Compound; Symmetry; Functional; Remark; Bulk modulus divided by modulus of rigidity; P-wave velocity V_P [km/s]; Sound velocity v_T (shear mode) [km/s]; Mean sound velocity v_m [km/s]; θ_Debye [K]; Minimal lattice thermal conductivity (k_min) [W/(m·K)]
Ni20Al3B6; Fm-3m; r2SCAN; metallic, and in good metals electrons carry most of the heat; 2.40; 6.88; 3.56; 3.99; 558; 1.7
Sc4Ru2CuAl; R-3m, No. 166; r2SCAN; metallic, and in good metals electrons carry most of the heat; 2.72; 5.61; 2.79; 3.13; 361; 0.94
WMoPd4; P4/mmm, No. 123; r2SCAN; metallic, and in good metals electrons carry most of the heat; 2.36; 5.17; 2.69; 3.01; 363; 0.97
Pd2Zn2In; P4/mbm, No. 127; r2SCAN; metallic, and in good metals electrons carry most of the heat; 3.57; 4.16; 1.88; 2.12; 250; 0.69
Mg14CoMnO16; P4/mmm, No. 123; r2SCAN+U; -; 1.35; 9.25; 5.65; 6.24; 879; 2.6
CrB-type PrNi; -; r2SCAN; metallic, and in good metals electrons carry most of the heat; 3.92; 3.35; 1.46; 1.65; 174; 0.44
Ga2CrSbO8; Cmmm, No. 65; r2SCAN+U; -; 1.97; 7.86; 4.33; 4.82; 663; 2.0
CsAu(IO3)4; C2, No. 5; r2SCAN; -; 1.50; 2.56; 1.52; 1.68; 193; 0.46
HoAl3; R-3m, No. 166; r2SCAN; metallic, and in good metals electrons carry most of the heat; 1.23; 5.66; 3.54; 3.90; 436; 1.0
Al2SeO6; Pnnm, No. 58; r2SCAN; -; 1.50; 8.65; 5.14; 5.69; 802; 2.4
SrCaTi2N4; P4mm; r2SCAN; -; 3.06; 6.89; 3.29; 3.70; 457; 1.3
NiIrGa2; P4/mmm; r2SCAN; metallic, and in good metals electrons carry most of the heat; 3.35; 4.78; 2.21; 2.49; 316; 0.93
K2Mo2O5(C2O4)2·2H2O; P2_1/c, No. 14; r2SCAN+U+rVV10; -; 1.82; 4.03; 2.27; 2.52; 324; 0.89
CaSc2Zn3; P4/mmm, No. 123; r2SCAN; metallic, and in good metals electrons carry most of the heat; 1.59; 5.08; 2.97; 3.30; 361; 0.83
Ti2V4Al3C3; C2/c, No. 15; r2SCAN; metallic, and in good metals electrons carry most of the heat; 1.35; 8.64; 5.27; 5.82; 749; 2.0
Zr4ZnAl; I422, No. 97; r2SCAN; metallic, and in good metals electrons carry most of the heat; 1.97; 5.31; 2.92; 3.25; 354; 0.83
Cu2ZrTeS2; C2/m, No. 12; r2SCAN; -; 2.53; 3.24; 1.65; 1.85; 199; 0.48
Ta3CoAl2N; Fd-3m; r2SCAN; metallic, and in good metals electrons carry most of the heat; 1.46; 6.08; 3.64; 4.03; 504; 1.3
SrCd(SeO3)2; P2_1/c, No. 14; r2SCAN; -; 2.04; 3.51; 1.91; 2.13; 250; 0.63
TiVIr2; Cmcm; r2SCAN; metallic, and in good metals electrons carry most of the heat; 2.20; 5.39; 2.87; 3.20; 393; 1.0
YNi3Cu2; P6/mmm, No. 191; r2SCAN; metallic, and in good metals electrons carry most of the heat; 2.25; 5.51; 2.91; 3.26; 406; 1.1
rubidium dysprosium sulfate (RbDy(SO4)2); Pnna, No. 52; r2SCAN; -; 1.68; 4.01; 2.31; 2.57; 319; 0.84
NiMnTe3; R-3, No. 148; r2SCAN; metallic, and in good metals electrons carry most of the heat; 2.49; 3.36; 1.72; 1.93; 199; 0.46
C10H11NO2; P2_1, No. 4; r2SCAN+rVV10; -; 2.08; 3.97; 2.15; 2.40; 349; 1.1